With r²SCAN+rVV10, we obtain for a free-standing (001) film of 6 cation layers cut from polar orthorhombic (Pca21) ZrO2 (polar axis c, with 1 × (O replaced by 2 Cl) on each face per 27 Å² cell, faces named by its polarization as cut) (remark: not checked against measurements) a bulk energy of the parent phase with respect to monoclinic P21/c bulk of 34.8 meV per cation. Calculations on a Pca2_1 HfO2 (111) slab in vacuum (5 cation layers) (polar axis c, with 5 H2O taken up on each face per 45 Å² cell) with r²SCAN on r²SCAN+rVV10 geometries (remark: not checked against measurements) yield a bulk energy of the parent phase with respect to monoclinic P21/c bulk of 61.7 meV per cation. With LDA on r²SCAN+rVV10 geometries, we obtain for a free-standing (001) film of 6 cation layers cut from tetragonal (P42/nmc) Hf0.5Zr0.5O2 (indexed on a 3.6 × 3.6 × 5.2 Å cell, Hf and Zr in alternate planes, with 1 H2O taken up on each face per 26 Å² cell) (remark: not checked against measurements) a bulk energy of the parent phase with respect to monoclinic P21/c bulk of 84.5 meV per cation.